Computed values

With r²SCAN, we obtain for a free-standing 0.97 nm diameter [2-1-10] nanowire of VSi2 (space group P6222) (27 atoms per repeat, as V9Si18) (remark: partly reconstructed from the ideal cut; magnetic here, unlike the bulk, perhaps spuriously) a N(EF) of 0.405 states/(eV atom).

With LDA on PBEsol geometries, we obtain for amorphous Ti36Al54N10 (melt-quenched) (remark: a learned potential made the glass) an electronic density of states at the Fermi energy of 0.64 states/(eV atom).

Calculations on Cu randomly substituted for Ru in Ru (ruthenium) (space group P6_3/mmc, no. 194) (6.2 for every 100 atomic sites of the perfect crystal) with GGA-PBEsol yield a N(EF) of 0.83 states/(eV atom).

With r2SCAN on PBEsol geometries, we obtain for Mo randomly substituted for Cu in Cu (copper) (space group Fm-3m, no. 225) (c = 5.8/100 per lattice site, FM starting guess) (remark: this functional tends to overestimate metals' moments; relaxed without spin) a N(EF) of 0.39 states/(eV atom).

With RPBE on rescaled r2SCAN geometries, we obtain for a freestanding [010]-oriented nanowire, 1.36 nm in diameter, of TiSi (titanium monosilicide) (space group Pnma, no. 62) (36 atoms per unit cell, composition Ti18Si18) (remark: functionals differ widely on its moments) a N(EF) of 0.668 states/(eV atom).

With r2SCAN on PBEsol geometries, we obtain for randomly placed Si vacancies in ScSi (space group Cmcm) (6.2 per 100 lattice sites, or 12% of the Si sites, begun with parallel moments) (remark: from only two cells; this functional tends to overestimate metals' moments; relaxed without spin) a N(EF) of 0.55 states/(eV atom).

With GGA-PBEsol, we obtain for a free-standing 1.19 nm thick (0001) film of Co (space group P63/mmc) (6 atomic layers, with 9.6 Cl atoms/nm² adsorbed in an ordered layer on the top face) an electronic density of states D(EF) per atom of the conducting material of 0.898 states/(eV atom).

With PBEsol on rescaled r2SCAN geometries, we obtain for a self-supporting film (orientation (010), thickness 0.69 nm) of PdSi (palladium monosilicide) (space group Pnma, no. 62) (thickness of 4 atomic planes) a N(EF) of 0.296 states/(eV atom).

Calculations on Y randomly substituted for Al in Al3Y (space group P6_3/mmc, no. 194) (c = 6.2/100 per lattice site, or 8% relative to Al sites only) with LDA on PBEsol geometries yield a N(EF) of 0.48 states/(eV atom).

With PBEsol on rescaled r2SCAN geometries, we obtain for a freestanding [2-1-10]-oriented nanowire, 0.56 nm in diameter, of Al3Cu2 (space group P-3m1, no. 164) (7 atoms per unit cell, composition Al4Cu3) a N(EF) of 0.287 states/(eV atom).

Calculations on Cl randomly substituted for Si in NiSi2 (nickel disilicide) (space group Fm-3m, no. 225) (c = 5.8/100 per lattice site, or 9% relative to Si sites only) with GGA-PBEsol (remark: many defects may have changed form on relaxing) yield a N(EF) of 0.29 states/(eV atom).

Calculations on a self-supporting film (orientation (110), thickness 0.62 nm) of CoSi (cobalt monosilicide) (space group P2_13, no. 198) (12-layer slab, both surfaces Si-terminated, cut 0.58 Å above the underlying Co/Si layer, ordered N overlayer at 3.7 atoms/nm² on the upper surface only) with PBEsol on rescaled r2SCAN geometries (remark: functionals differ widely on its moments) yield an electronic density of states D(EF) per atom of the conducting material of 0.754 states/(eV atom).

Calculations on non-crystalline Ru36Ta24C40 (liquid-quenched) with LDA on PBEsol geometries (remark: some light atoms bonded to each other; a learned potential made the glass) yield an electronic density of states at the Fermi energy of 0.48 states/(eV atom).

Calculations on a free-standing 1.83 nm thick (100) film of TaP (space group I41md) (11 atomic layers) with r²SCAN (remark: magnetic here, unlike the bulk, perhaps spuriously; functionals differ widely on its moments) yield a N(EF) of 0.166 states/(eV atom).

Calculations on a freestanding [100]-oriented nanowire, 1.17 nm in diameter, of PtSi (platinum silicide) (space group Pnma, no. 62) (40 atoms per unit cell, composition Pt20Si20) with RPBE on rescaled r2SCAN geometries (remark: partly reconstructed from the ideal cut) yield a N(EF) of 0.372 states/(eV atom).

With PBEsol on rescaled r2SCAN geometries, we obtain for a freestanding [110]-oriented nanowire, 0.44 nm in diameter, of Al3Os2 (space group I4/mmm, no. 139) (5 atoms per unit cell, composition Al3Os2) (remark: partly reconstructed from the ideal cut) a N(EF) of 0.526 states/(eV atom).

With PBEsol + non-self-consistent spin-orbit coupling on rescaled r2SCAN geometries, we obtain for a self-supporting film (orientation (100), thickness 0.67 nm) of NbP (niobium phosphide) (space group I4_1md, no. 109) (slab of 4 atomic layers, ordered Cl adlayer (2.6 atoms/nm²) on the top surface) an electronic density of states D(EF) per atom of the conducting material of 0.568 states/(eV atom).

With GGA-PBEsol, we obtain for Ag randomly substituted for Al in Al (aluminum) (space group Fm-3m, no. 225) (5.8 for every 100 atomic sites of the perfect crystal) a N(EF) of 0.38 states/(eV atom).

With GGA-PBEsol, we obtain for W randomly substituted for Ni in NiSi (nickel monosilicide) (space group Pnma, no. 62) (c = 6.2/100 per lattice site, or 12% relative to Ni sites only) (remark: a cell changed shape, which a film might not allow) a N(EF) of 0.34 states/(eV atom).

Calculations on non-crystalline Ti36Si24C40 (liquid-quenched) with LDA on PBEsol geometries (remark: some light atoms bonded to each other; not fully relaxed; a learned potential made the glass) yield an electronic density of states at the Fermi energy of 0.41 states/(eV atom).

With r²SCAN, we obtain for a self-supporting film (orientation (110), thickness 0.21 nm) of AuAl2 (purple plague) (space group Fm-3m, no. 225) (1 monolayer) a N(EF) of 0.866 states/(eV atom).

Calculations on Ti randomly substituted for Mo in Mo (molybdenum) (space group Im-3m, no. 229) (6.0 for every 100 atomic sites of the perfect crystal) with LDA on PBEsol geometries yield a N(EF) of 0.54 states/(eV atom).

With RPBE on rescaled r2SCAN geometries, we obtain for a self-supporting film (orientation (11-20), thickness 0.21 nm) of Al3Ir (space group P6_3/mmc, no. 194) (1 monolayer) (remark: partly reconstructed from the ideal cut) a N(EF) of 0.717 states/(eV atom).

Calculations on a self-supporting film (orientation (101), thickness 1.12 nm) of Mo2N (dimolybdenum nitride) (space group I4_1/amd, no. 141) (18-layer slab, Mo-terminated on both sides, surface layer 0.94 Å above the next Mo/N layer before relaxation) with PBEsol + non-self-consistent spin-orbit coupling on rescaled r2SCAN geometries yield a N(EF) of 0.694 states/(eV atom).

Calculations on a free-standing 3.11 nm thick (110) film of CuAl2 (space group I4/mcm) (29 atomic layers, both faces Al-terminated and cut 1.35 Å above the next Al layer, with 4.9 F atoms/nm² adsorbed in an ordered layer on the top face) with RPBE on rescaled r2SCAN geometries yield an electronic density of states D(EF) per atom of the conducting material of 0.327 states/(eV atom).

With r²SCAN, we obtain for a self-supporting film (orientation (001), thickness 0.4 nm) of Pt2Si (diplatinum silicide) (space group I4/mmm, no. 139) (3 atomic planes thick, silicon outermost on each side) a N(EF) of 0.124 states/(eV atom).

With PBEsol + non-self-consistent spin-orbit coupling on rescaled r2SCAN geometries, we obtain for a free-standing 0.72 nm thick (0001) film of TaN (space group P-6m2) (5 atomic layers, both faces Ta-terminated, with 6.7 H atoms/nm² adsorbed in an ordered layer on the top face) (remark: functionals differ widely on its moments) an electronic density of states D(EF) per atom of the conducting material of 0.314 states/(eV atom).

With GGA-PBEsol, we obtain for randomly placed Ru atoms on Zr sites in ZrN (space group Fm-3m) (12.0 per 100 lattice sites, or 24% of the Zr sites) a N(EF) of 0.27 states/(eV atom).

Calculations on a self-supporting film (orientation (111), thickness 1.24 nm) of TiSi2 (titanium disilicide) (space group Fddd, no. 70) (a<b<c axis convention, 20 atomic layers, both sides ending in Si with the cut 0.28 Å above the next Si layer, ordered layer of adsorbed H (4.4 atoms/nm²) on the top surface) with PBEsol on rescaled r2SCAN geometries yield an electronic density of states D(EF) per atom of the conducting material of 0.404 states/(eV atom).

Calculations on In randomly substituted for Al in NiAl (nickel monoaluminide) (space group Pm-3m, no. 221) (c = 6.1/100 per lattice site, or 12% relative to Al sites only) with r2SCAN on PBEsol geometries yield a N(EF) of 0.39 states/(eV atom).

With LDA on PBEsol geometries, we obtain for Ru randomly substituted for Ta in Ta (tantalum) (space group Im-3m, no. 229) (3.0 for every 100 atomic sites of the perfect crystal) a N(EF) of 1.1 states/(eV atom).

Calculations on a self-supporting film (orientation (0001), thickness 0.71 nm) of WC (tungsten carbide) (space group P-6m2, no. 187) (5 atomic planes, W termination on each side, ordered H adsorption on the top surface at 6.8 atoms nm⁻²) with PBEsol on rescaled r2SCAN geometries yield an electronic density of states D(EF) per atom of the conducting material of 0.449 states/(eV atom).